First-principles data

PbSn2Se3 (Immm) | PBEsol | lowest optical-branch frequency at the BZ center (negative for an imaginary mode): 23.25 cm-1
SnSrF₆ (Fm-3m) | r2SCAN (remark: doubtful) | reciprocal of the direction-averaged inverse hole effective mass: 6.066 m_e
Ga₃InS₂Se₄ (Cm) | HISS (remark: doubtful: it includes the strain energy of another functional's geometry) | formation energy referenced to the I41md phases of In₂SSe₂ and Ga₂SSe₂: 0.752 meV per atom
Zr2RuRh (Fm-3m) | PBEsol | lowest optical-branch frequency at the BZ center (negative for an imaginary mode): 138.8 cm-1 | electron-phonon mass enhancement parameter λ: 0.638 | electron mean free path λ (300 K): 3.995 nm
In4As2PSb (I-4), -1% biaxial strain in the (001) plane | HSE06 | computed energy gap: 0.49 eV
SnHgCd₂S₄ (Pmm2) | PBEsol+D3(BJ)+U | reciprocal of the direction-averaged inverse hole effective mass: 1.248 m_e
RhRb₂CsF₆ (R-3) | LDA | volume: 18.5 Å³/atom
V2AlC MAX phase (P63/mmc) | LDA | density of states within about 0.2 eV of the Fermi energy: 0.557 states/eV per atom
Sn₂Ni₃Cu₃ (Fmmm), -3% equibiaxial strain in (100) | PBEsol | computed energy gap: 0.00 eV
BiCa₂I (R-3m) | optB88-vdW | computed lowest direct bandgap: 1.103 eV
CaRbSbCl₆ (P312) | PBEsol | conduction-band effective mass: 1.21 m_e
Ga₄Co₃Mn (P4/mmm) | r2SCAN (remark: doubtful: the cells may be in different spin or electronic states, so their differences needn't come from the stated change) | volume: 12.2 Å³/atom